α-gold monoselenide / r2SCAN+rVV10 / states at the Fermi level per eV per atom of its element (Au 5d): 0.044 / states at the Fermi level per eV per atom of its element (Se 4p): 0.14
hexagonal Hf₃Ni₂Cu₄ (space group P6̄2m) / DFT-r2SCAN / states at the Fermi level per eV per atom of its element (Hf 5d): 0.80 / states at the Fermi level per eV per atom of its element (Ni 3d): 0.25 / states at the Fermi level per eV per atom of its element (Cu 3d): 0.080
orthorhombic ScRhIn (space group Cmcm) / DFT-r2SCAN / states at the Fermi level per eV per atom of its element (Sc 3d): 0.61 / states at the Fermi level per eV per atom of its element (Rh 4d): 0.39 / states at the Fermi level per eV per atom of its element (In 5s): 0.037 / states at the Fermi level per eV per atom of its element (In 5p): 0.46
trigonal Mg₆Pd₂Cu (space group P3̄m1) / DFT-r2SCAN / states at the Fermi level per eV per atom of its element (Pd 4d): 0.13 / states at the Fermi level per eV per atom of its element (Cu 3d): 0.068
hexagonal Mg₃Ga₃Sn (space group P6₃/m) / DFT-r2SCAN / states at the Fermi level per eV per atom of its element (Ga 4s): 0.11 / states at the Fermi level per eV per atom of its element (Ga 4p): 0.42 / states at the Fermi level per eV per atom of its element (Sn 5s): 0.049 / states at the Fermi level per eV per atom of its element (Sn 5p): 0.48
hexagonal Nd₃Co₁₃B₂ (space group P6/mmm) / DFT-r2SCAN / states at the Fermi level per eV per atom of its element (Nd 5d): 0.42 / states at the Fermi level per eV per atom of its element (Co 3d): 0.98 / states at the Fermi level per eV per atom of its element (B 2p): 0.24
monoclinic Nb₂Pd₄Au₃ (space group C2/m) / DFT-r2SCAN / states at the Fermi level per eV per atom of its element (Nb 4d): 0.82 / states at the Fermi level per eV per atom of its element (Pd 4d): 0.16 / states at the Fermi level per eV per atom of its element (Au 5d): 0.093
tetragonal ZrCoAl₅ (space group P4/mmm) / DFT-r2SCAN / states at the Fermi level per eV per atom of its element (Zr 4d): 0.57 / states at the Fermi level per eV per atom of its element (Co 3d): 0.46 / states at the Fermi level per eV per atom of its element (Al 3p): 0.15